Computed values

ωB97M-V/SMD//B3LYP-D4 run on the aqueous cleavage of the Ge-Sn bond of GeF3-SnH3 (a cluster model of GeSn) by HF, 3 further explicit waters, etchant at 1 mol/L, associative path (remark: this method missed its lab check; no saddle was found, so a constrained structure stands in for it; in ωB97M-V/SMD it lies below a neighboring minimum, so is no barrier from that side) finished: relative Gibbs energy of TS1 (Ge-O formation, 25 °C, separated reactants taken as zero) = 30.9 kJ/mol
LC-ωPBE-D3(BJ)/SMD//B3LYP-D4 run on oxidation of the Si-Si linkage in Si(SiH3)F2-SiH3 (a molecular model of silicon) in aqueous media with H2SO5 as the oxidant, nonconcerted oxidation, 3 additional explicit H₂O, 1 M preformed etchant complex (remark: this method missed its lab check; in ωB97M-V/SMD it lies below a neighboring minimum, so is no barrier from that side) finished: ΔG‡(TS1) vs. separated reactants (Si–O formation + H transfer, 25 °C) = 54.8 kJ/mol
PBE0-D3(BJ)/SMD//B3LYP-D4 run on germanium–hydrogen bond scission in GeF3-H on reaction with HF2⁻ under aqueous conditions, 3 extra explicit H2O, [etchant] = 1 M, associative pathway (remark: this method missed its lab check; no saddle was found, so a constrained structure stands in for it; in ωB97M-V/SMD it lies below a neighboring minimum, so is no barrier from that side) finished: relative Gibbs energy of TS1 (Ge-F formation, 25 °C, separated reactants taken as zero) = 33.0 kJ/mol
ωB97M-V/C-PCM//B3LYP-D4 run on HCl attack on an In(OH)2(H2O)-NHIn(OH)2(H2O) cluster representing InN with In–N bond rupture in aqueous medium, 1 M pre-complexed etchant, +3 explicit H2O, new metal-ligand bond forms first (remark: this method missed its lab check; no saddle was found, so a constrained structure stands in for it; includes the metal's uptake of water; the metal may hold too few waters; forms with a further bridge, which can be much lower, were left out) finished: relative Gibbs energy of TS1 (In-Cl formation, 25 °C, separated reactants taken as zero) = -67.1 kJ/mol
ωB97M-V/C-PCM//B3LYP-D4 run on aqueous-phase attack of the OH⁻ ion that cleaves the Si–N bond of SiF3-N(SiH3)2 (a cluster representing silicon nitride), 3 extra explicit H2O, [etchant] = 1 M, associative pathway (remark: this method missed its lab check; no saddle was found, so a constrained structure stands in for it; in ωB97M-V/SMD it lies below a neighboring minimum, so is no barrier from that side) finished: ΔG‡(TS1) vs. separated reactants (Si–O formation + H transfer, 25 °C) = 37.7 kJ/mol
PBE0-D3(BJ)/SMD//B3LYP-D4 run on water-induced Ge–H bond rupture in Ge(SiH3)2F–H, a cluster model for SiGe, in aqueous solution, associative pathway in pure water, 3 extra explicit H2O (remark: this method missed its lab check; no saddle was found, so a constrained structure stands in for it) finished: relative Gibbs energy of TS1 (Ge-O formation, 25 °C, separated reactants taken as zero) = 27.7 kJ/mol
ωB97M-V/C-PCM//B3LYP-D4 run on aqueous reaction between HF and Si(CH2SiH3)2F-CH2SiH3 (a cluster analogue of SiC or SiCO) that breaks the Si–C linkage, 3 extra explicit H2O, [etchant] = 1 M, associative pathway (remark: this method missed its lab check; in ωB97M-V/SMD it lies below a neighboring minimum, so is no barrier from that side) finished: free energy of activation from the separated reactants to the first transition state at 25 °C (Si–F bond formation with 2 hydrogen transfers) = 75.3 kJ/mol
PBE0-D3(BJ)/SMD//B3LYP-D4 run on aqueous cleavage of the B-O bond of B(OH)2-OSi(OH)3 (a cluster model of borosilicate glass) by H2O2 (keeping its O-O bond), 3 extra explicit H2O, [etchant] = 1 M, associative pathway (remark: this method missed its lab check; in ωB97M-V/SMD it lies below a neighboring minimum, so is no barrier from that side) finished: ΔG‡(TS1) vs. separated reactants (B–O formation + H transfer, 25 °C) = 40.6 kJ/mol
LC-ωPBE-D3(BJ)/SMD//B3LYP-D4 run on breaking of the Si-O bond in a cluster model of SiO2, SiF3-OSi(OH)2F, on reaction with F⁻ in the aqueous phase, 3 extra explicit H2O, [etchant] = 1 M, associative pathway (remark: this method missed its lab check; no saddle was found, so a constrained structure stands in for it; in ωB97M-V/SMD it lies below a neighboring minimum, so is no barrier from that side) finished: relative Gibbs energy of TS1 (Si-F formation, 25 °C, separated reactants taken as zero) = 8.6 kJ/mol
ωB97M-V/SMD//B3LYP-D4 run on breaking of the Si-Sn bond in a cluster model of SiGeSn, SiF3-SnH3, on reaction with F⁻ in the aqueous phase, 3 extra explicit H2O, [etchant] = 1 M, associative pathway (remark: this method missed its lab check; no saddle was found, so a constrained structure stands in for it) finished: relative Gibbs energy of TS1 (Si-F formation, 25 °C, separated reactants taken as zero) = 28.2 kJ/mol
ωB97M-V/C-PCM//B3LYP-D4 run on H3PO4 attack on a Si(OSiH3)3-OSiH3 cluster representing SiO2 with Si–O bond rupture in aqueous medium, 3 extra explicit H2O, [etchant] = 1 M, associative pathway (remark: this method missed its lab check; in ωB97M-V/SMD it lies below a neighboring minimum, so is no barrier from that side) finished: relative Gibbs energy of TS1 (Si-O formation, 25 °C, separated reactants taken as zero) = 62.2 kJ/mol, Gibbs free energy of TS3 (Si-O bond cleavage) relative to the separated reactants at 25 °C = 73.2 kJ/mol
PBE0-D3(BJ)/SMD//B3LYP-D4 run on HF-induced Ge-Ge bond breaking in Ge(OH)3-GeH3 (a germanium cluster model) in water, 3 extra explicit H2O, [etchant] = 1 M, associative pathway (remark: this method missed its lab check; in ωB97M-V/SMD it lies below a neighboring minimum, so is no barrier from that side) finished: ΔG‡(TS1) vs. separated reactants (Ge–F formation + H transfer, 25 °C) = 44.7 kJ/mol, G(TS2) − G(separated reactants) for the Ge–Ge bond-breaking step at 25 °C = 151.9 kJ/mol, Gibbs energy ΔG of transition state 3 (hydrogen transfer step) with respect to infinitely separated reactants at 25 °C = 137.6 kJ/mol
ωB97M-V/C-PCM//B3LYP-D4 run on H2SO4 attack on a Si(OH)2F-OSi(OH)3 cluster representing SiO2 with Si–O bond rupture in aqueous medium, microsolvated by 3 additional H2O, c(preassociated etchant) = 1 mol/L, associative path (remark: this method missed its lab check; in ωB97M-V/SMD it lies below a neighboring minimum, so is no barrier from that side) finished: ΔG‡(TS1) vs. separated reactants (Si–O formation + H transfer, 25 °C) = 37.7 kJ/mol
PBE0-D3(BJ)/SMD//B3LYP-D4 run on aqueous cleavage of the Si-Si bond of SiF-Si at a corner of a ten-atom cage cut from silicon and capped with H, as on a (111) face (a cluster model of silicon) by F⁻, 3 extra explicit H2O, [etchant] = 1 M, associative pathway (remark: this method missed its lab check; in ωB97M-V/SMD it lies below a neighboring minimum, so is no barrier from that side) finished: relative Gibbs energy of TS1 (Si-F formation, 25 °C, separated reactants taken as zero) = 39.3 kJ/mol
LC-ωPBE-D3(BJ)/SMD//B3LYP-D4 run on the aqueous cleavage of the Ge-H bond of GeH(GeH3)2-H (a cluster model of germanium) by OH⁻ with N(CH3)4⁺, 3 further explicit waters, etchant at 1 mol/L, its parts already together, direct path with no adduct (remark: this method missed its lab check; no saddle was found, so a constrained structure stands in for it) finished: Gibbs energy at 25 °C of transition state 1 (Ge–O formation with Ge–H scission) with respect to the infinitely separated reactants = 111.6 kJ/mol
r²SCAN-D4/SMD//B3LYP-D4 run on the aqueous cleavage of the Ge-Ge bond of GeH2(GeH3)-GeH3 (a cluster model of germanium) by F⁻, 3 further explicit waters, etchant at 1 mol/L, direct path with no adduct (remark: this method missed its lab check; no saddle was found, so a constrained structure stands in for it) finished: relative Gibbs free energy of TS1 (Ge-F bond making, Ge-Ge bond breaking, 25 °C, separated reactants = 0) = 145.5 kJ/mol
r²SCAN-D4/SMD//B3LYP-D4 run on aqueous cleavage of the Si-Si bond of SiF-Si across the dimer of a nine-atom cage cut from Si(100) and capped with H (a cluster model of silicon) by F⁻, 3 extra explicit H2O, [etchant] = 1 M, associative pathway (remark: this method missed its lab check; in ωB97M-V/SMD it lies below a neighboring minimum, so is no barrier from that side) finished: relative Gibbs energy of TS1 (Si-F formation, 25 °C, separated reactants taken as zero) = 24.7 kJ/mol
r²SCAN-D4/SMD//B3LYP-D4 run on the aqueous oxidation of the Si-Ge bond of Si(OSiH3)3-GeH3 (a cluster model of SiGe under its native oxide) by peracetic acid, 3 further explicit waters, etchant at 1 mol/L, multistep oxidation (remark: this method missed its lab check; in ωB97M-V/SMD it lies below a neighboring minimum, so is no barrier from that side) finished: ΔG‡(TS1) vs. separated reactants (Si–O formation + H transfer, 25 °C) = 58.2 kJ/mol
ωB97M-V/SMD//B3LYP-D4 run on the aqueous oxidation of the Si-Si bond of Si(OSiH3)(SiH3)2-SiH3 (a cluster model of silicon under its native oxide) by H2O2, 3 further explicit waters, etchant at 1 mol/L, multistep oxidation (remark: this method missed its lab check; in ωB97M-V/SMD it lies below a neighboring minimum, so is no barrier from that side) finished: free energy of activation from the separated reactants to the first transition state at 25 °C (Si–O bond formation with 2 hydrogen transfers) = 81.8 kJ/mol
ωB97M-V/C-PCM//B3LYP-D4 run on the aqueous cleavage of the B-O bond of [B(OH)F2-OSiH3]⁻ (a cluster model of borosilicate glass) by F⁻, 3 further explicit waters, etchant at 1 mol/L, dissociative path (remark: this method missed its lab check; no saddle was found, so a constrained structure stands in for it; in ωB97M-V/SMD it lies below a neighboring minimum, so is no barrier from that side; continuum solvation is poor at so high a charge) finished: Gibbs energy of the first transition state relative to the separated reactants (B-O breaks, 25 °C) = 123.3 kJ/mol, G_rel(TS2) at 25 °C (B–F bond making, isolated reactants = 0) = 121.5 kJ/mol
r²SCAN-D4/SMD//B3LYP-D4 run on aqueous SiHF2-H + F⁻ reaction (Si–H scission), 3 extra explicit H2O, [etchant] = 1 M, associative pathway (remark: this method missed its lab check; no saddle was found, so a constrained structure stands in for it) finished: relative Gibbs energy of TS1 (Si-F formation, 25 °C, separated reactants taken as zero) = 27.8 kJ/mol
ωB97M-V/SMD//B3LYP-D4 run on aqueous cleavage of the Si-O bond of Si(C3H7)(OH)2-OSiH3 (a cluster model of a low-k film or a silane's monolayer) by acid hydrolysis with H3O⁺, 3 extra explicit H2O, [etchant] = 1 M, associative pathway (remark: this method missed its lab check; in ωB97M-V/SMD it lies below a neighboring minimum, so is no barrier from that side; probably too high, as the hydronium must stay beside the bond) finished: free energy of activation from the separated reactants to the first transition state at 25 °C (Si–O bond formation with 2 hydrogen transfers) = 88.4 kJ/mol
PBE0-D3(BJ)/SMD//B3LYP-D4 run on the aqueous cleavage of the Ge-Ge bond of GeF3-GeH3 (a cluster model of germanium) by OH⁻, 3 further explicit waters, etchant at 1 mol/L, associative path (remark: this method missed its lab check; no saddle was found, so a constrained structure stands in for it) finished: ΔG‡(TS1) vs. separated reactants (Ge–O formation + H transfer, 25 °C) = 37.2 kJ/mol
ωB97M-V/SMD//B3LYP-D4 run on F⁻-promoted Si–O bond hydrolysis of the SiO2 cluster model Si(OH)2F-OSi(OH)3 in water, 3 extra explicit H2O, [etchant] = 1 M, associative pathway (remark: this method missed its lab check; in ωB97M-V/SMD it lies below a neighboring minimum, so is no barrier from that side) finished: relative Gibbs energy of TS1 (Si-O formation, 25 °C, separated reactants taken as zero) = 13.6 kJ/mol
ωB97M-V/SMD//B3LYP-D4 run on oxidative reaction of H2O2 with the Si–H bond of Si(GeH3)2(OH)–H (a molecular model of SiGe) in aqueous medium, multistep oxidation in 1 M etchant with 3 extra explicit solvent waters (remark: this method missed its lab check; in ωB97M-V/SMD it lies below a neighboring minimum, so is no barrier from that side) finished: ΔG‡(TS1) vs. separated reactants (Si–O formation + H transfer, 25 °C) = 83.2 kJ/mol
PBE0-D3(BJ)/SMD//B3LYP-D4 run on the aqueous cleavage of the Si-O bond of SiF3-OSi(OSiH3)3 (a cluster model of SiO2) by H3PO4, 3 further explicit waters, etchant at 1 mol/L, associative path (remark: this method missed its lab check; in ωB97M-V/SMD it lies below a neighboring minimum, so is no barrier from that side) finished: relative Gibbs energy of TS1 (Si-O formation, 25 °C, separated reactants taken as zero) = 19.9 kJ/mol, relative Gibbs energy of TS2 (hydrogen transfer, 25 °C, separated reactants as zero) = 34.8 kJ/mol
ωB97M-V/C-PCM//B3LYP-D4 run on aqueous cleavage of the Si-O bond of Si(C3H7)(OH)2-OSiH3 (a cluster model of a low-k film or a silane's monolayer) by water, associative pathway in pure water, 3 extra explicit H2O (remark: this method missed its lab check; in ωB97M-V/SMD it lies below a neighboring minimum, so is no barrier from that side) finished: free energy of activation from the separated reactants to the first transition state at 25 °C (Si–O bond formation with 2 hydrogen transfers) = 110.1 kJ/mol
ωB97M-V/SMD//B3LYP-D4 run on splitting of the silicon model compound SiF3-SiH3 at the Si-Si bond by the F⁻ anion in water, 3 extra explicit H2O, [etchant] = 1 M, associative pathway (remark: this method missed its lab check; no saddle was found, so a constrained structure stands in for it; in ωB97M-V/SMD it lies below a neighboring minimum, so is no barrier from that side) finished: relative Gibbs energy of TS1 (Si-F formation, 25 °C, separated reactants taken as zero) = 31.6 kJ/mol
ωB97M-V/C-PCM//B3LYP-D4 run on Si-O bond breaking by H3PO4 in the water-solvated Si(CH3)(OH)2-OSi(OH)3 cluster model of a low-permittivity organosilicate, 3 extra explicit H2O, [etchant] = 1 M, associative pathway (remark: this method missed its lab check; in ωB97M-V/SMD it lies below a neighboring minimum, so is no barrier from that side) finished: relative Gibbs energy of TS1 (Si-O formation, 25 °C, separated reactants taken as zero) = 78.0 kJ/mol
LC-ωPBE-D3(BJ)/SMD//B3LYP-D4 run on Si-Si oxidation by H2O2(aq) at Si(OH)2-Si (edge of H-passivated Si10 cage, Si(100) cluster model), multistep oxidation in 1 M etchant with 3 extra explicit solvent waters (remark: this method missed its lab check; in ωB97M-V/SMD it lies below a neighboring minimum, so is no barrier from that side) finished: ΔG‡(TS1) vs. separated reactants (Si–O formation + H transfer, 25 °C) = 72.8 kJ/mol
ωB97M-V/C-PCM//B3LYP-D4 run on reaction in water in which H2O2, acting with the H3O⁺ cation, oxidizes the Ga–P bond of Ga(OH)2(H2O)-PH2 (a molecular model of GaP), nonconcerted oxidation, 3 additional explicit H₂O, 1 M preformed etchant complex (remark: this method missed its lab check; probably too high, as this functional overestimates saddles with a long O-O bond; includes the metal's uptake of water; the metal may hold too few waters) finished: Gibbs energy of the first transition state relative to the separated reactants (P-O forms, O-O breaks and 2 H transfers, 25 °C) = 56.6 kJ/mol
PBE0-D3(BJ)/SMD//B3LYP-D4 run on aqueous reaction of H3PO4 with B(OH)F-OSi(OH)3 (a model cluster for borosilicate glass) that breaks the B–O bond, 3 extra explicit H2O, [etchant] = 1 M, associative pathway (remark: this method missed its lab check; in ωB97M-V/SMD it lies below a neighboring minimum, so is no barrier from that side) finished: free energy of activation from the separated reactants to the first transition state at 25 °C (B–O bond formation with 2 hydrogen transfers) = 24.6 kJ/mol